Calculations on Ca2Zn3Al [P63/mmc] with OFR2 (remark: doubtful: it includes the strain energy of another functional's geometry) yield a ΔHf of -0.31 eV per atom.
With GW (G₀W₀@PBEsol), we obtain for Mo2SeS3 [Pm] a calculated smallest direct gap of 1.846 eV.
With SOGGA, we obtain for Li(Mg) (next to 12 Mg) in Mg7Sb [Fm-3m] (1 in every 28 substituted) a DOS near EF (about ±0.4 eV) of 0.407 states/eV per atom.
Calculations on the (11-20) face of Sc4ZnC2Bi [P-6m2] (8.4 Å slab) with DFT-r2SCAN yield a DOS near EF (about ±0.2 eV) of 0.626 states/eV per atom.
With DFT-PBEsol, we obtain for Ta(Zr) in WZr2Ge2 [P4/mbm] (1 in every 12 substituted) a DOS near EF (about ±0.4 eV) of 0.375 states/eV per atom.
With DFT-PBEsol, we obtain for the (100) face of HgAg2GeTe4 [I-42m] (15.8 Å slab) a surface energy per unit area of 0.39 J/m².
With r2SCAN+rVV10, we obtain for the (110) face of ZnRh2Mo [P4/mmm] (5.9 Å slab) (remark: doubtful: it includes the strain energy of another functional's geometry) a surface energy per unit area of 2.83 J/m².
With PET-OMAD-S (machine-learned potential), we obtain for Zn(Ag) in Bi3Ag2Au3 [P6_3/mcm] (1 in every 8 substituted) a ΔE_sub of -0.21 eV.
With mBEEF, we obtain for P substituting for N in Ca4Sn2N [I41/amd] (1 in 4) a DOS near EF (about ±0.4 eV) of 0.450 states/eV per atom.
With PET-OMat-S (machine-learned potential), we obtain for LaPd4In2 [I4/mmm] a Voigt–Reuss–Hill shear modulus of 29.92 GPa, a Hill Young's modulus EH of 81.67 GPa, an elastic stiffness c11 of 159.8 GPa, an elastic stiffness c12 of 90.93 GPa, an elastic stiffness c13 of 66.01 GPa and an elastic stiffness c33 of 145.9 GPa.
With DFT-HSE06, we obtain for Cd5SSe2Te2 [Cm] a calculated maximum bandgap in the neighbourhood of the Fermi energy of 1.324 eV and a calculated occupied-unoccupied gap of 1.324 eV.
With DFT-PBEsol, we obtain for C substituting for O (site 2 of 2) in NaBaTa2O6 [C2/m] (1 in 18) a DOS near EF (about ±0.4 eV) of 0.120 states/eV per atom.
With optB88-vdW, we obtain for the (100) surface of CaTl2I4 [C2/m] (6.5 Å film) (remark: doubtful: it includes the strain energy of another functional's geometry) a surface energy per unit area of 0.19 J/m².
Calculations on Al4GaInSb2As4 [Cm] with r2SCAN+D3(BJ) (remark: doubtful: it includes the strain energy of another functional's geometry) yield a ΔHf of -0.40 eV per atom.
With DFT-r2SCAN, we obtain for Se(O) in trigonal NbLiO3 (1 in every 24 substituted) a cell length a of 5.264 Å, a unit-cell parameter c of 14.16 Å, an average bond length at the dopant site (4 nearest neighbors) of 2.453 Å and a change in average atomic volume of 5.534 %.
Calculations on Ga3Al5Rh8 [P1] with PET-OMAD-S+D3(BJ) (machine-learned potential) yield a bulk elastic modulus of 198 GPa.
With DFT-PBEsol, we obtain for the (100) face of Ni3Pt4Fe2 [C2/m] (7.8 Å slab) a surface energy per unit area of 2.33 J/m².
With DFT (LDA), we obtain for Bi(Co) in Heusler Co2FeGe [Fm-3m] (1 in every 16 substituted) a DOS near EF (about ±0.4 eV) of 1.158 states/eV per atom, a degree of spin polarisation around EF of -61.75 %, a M_tot per cell of 39.27 μ_B and a maximum local spin moment of 2.614 μ_B.
With DFT-HSE06, we obtain for the (110) face of Ir3Ru [P4/mmm] (5.7 Å slab) an electron work function of 5.27 eV.
Calculations on Pb(Bi) in BiGa5Sr5 [P-6m2] (1 in every 4 substituted) with DFT-PBEsol yield a DOS near EF (about ±0.4 eV) of 0.311 states/eV per atom.
With PBEsol+DMFT, we obtain for Mn4Sc4Si3Ge [Pm] a largest long-lived d-shell local moment in the paramagnetic state of 3.023 μ_B and a highest instantaneous on-site magnetic moment of the d electrons of 3.312 μ_B.
Calculations on the (10-10) face of HgPdLa [P-62m] (6.7 Å slab) with DFT-r2SCAN yield an electron work function of 2.98 eV.
Calculations on S(Te) in HfRb4Te4 [I-42m] (1 in every 16 substituted) with MACE-MPA-0 (machine-learned potential) yield a ΔE_sub of -0.59 eV.
With DFT-HSE06, we obtain for the (100) face of Ga2Ru2Sc [P4/mbm] (7.0 Å slab) a DOS near EF (about ±0.2 eV) of 0.349 states/eV per atom.